Computed values

YAu$_2$Zn$_3$ (P6/mmm), fixed YNi$_2$Zn$_3$ cell | LDA | near-Fermi-level density of states (DOS, window half-width ≈ 0.2 eV): 0.419 states/eV per atom
SrCa$_5$P$_3$At$_3$ (Cm) | GGA-PBEsol | volume: 30.5 A^3/atom
Au$_2$TiSe$_3$ (Imm2) | GGA-PBEsol | softest optical mode frequency at q = 0 (negative if unstable): -38.27 cm-1
IrNiCu (I4mm) | GGA-PBEsol | volume: 12.1 A^3/atom